First-principles data

## Ti2VO5 in C2/c
DFT (r2SCAN) results
ΔEf: -3.13 eV atom⁻¹